First-principles data

| formula | symmetry | theory | V/N [Å^3/atom] |
|---|---|---|---|
| Cd₂Zn₃STe₄ | R3m | r²SCAN+rVV10+SOC | 28.8 |